Ru on Zr's site in monoclinic ZrO2 [P21/c] (charge -1, spin 1/2, about C1 symmetry, nucleus: Ru with 6 O at 1.99 to 2.23 Å, part of the defect and with the most spin) was studied in r2SCAN on HSE06 geometries (remark: not checked against measurements; the sign means little, as η is near 1), where its quadrupole coupling eQVzz/h of ¹⁰¹Ru equals 128 MHz.